DFT-r2SCAN predicts that Ga at the Σ7 (321)[-111] STGB of bcc Mo (1 solute atom per 0.93 nm²) (remark: this method missed its lab check) has a minimum segregation energy over all sites, relative to a substitutional site in bulk Mo (negative if bound) of -0.70 eV.